BiFO₂Pb in Pnma, No. 62 was studied in r²SCAN+rVV10, where its formation enthalpy equals -1.7 eV per atom.
Cl₅CuLi₄ in P4/nmm, No. 129 was studied in DFT-r2SCAN, where its formation enthalpy equals -1.7 eV per atom.
Ge₂Ir₂Nd in I4/mmm, No. 139 was studied in DFT-r2SCAN, where its formation enthalpy equals -0.9 eV per atom.
Cr₂O₆Y in P-31m, No. 162 was studied in DFT-r2SCAN, where its formation enthalpy equals -2.5 eV per atom.
D019 Ir₃W was studied in DFT-PBE, where its formation enthalpy equals -0.4 eV per atom.
TiO2 in Pmmn was studied in r²SCAN+rVV10, where its formation enthalpy equals -3.3 eV per atom. In the lab, TiO2 (TiO2 type) shows a formation enthalpy of -3.26 eV/atom.
Within DFT-r2SCAN, HgS₄SiSr in I-4, No. 82 is found to have a formation enthalpy of -1.1 eV per atom.
KCoF4 in P4/mbm was studied in r²SCAN+U, where its formation enthalpy equals -2.5 eV per atom.
Within DFT-PBE, B₄Th in P4/mbm, No. 127 is found to have a formation enthalpy of -0.6 eV per atom. In the lab, B4Th (P4/mbm) shows a formation enthalpy of -217.6 kJ/mol (tetragonal, 298 K).
MoTi₃ in Immm, No. 71 was studied in DFT-r2SCAN, where its formation enthalpy equals 0.0 eV per atom.
EuF₆LaNa in P3, No. 143 was studied in DFT-r2SCAN, where its formation enthalpy equals -4.0 eV per atom.
Na₂O₈TeTi₂ in C2/m, No. 12 was studied in r²SCAN+rVV10, where its formation enthalpy equals -2.4 eV per atom.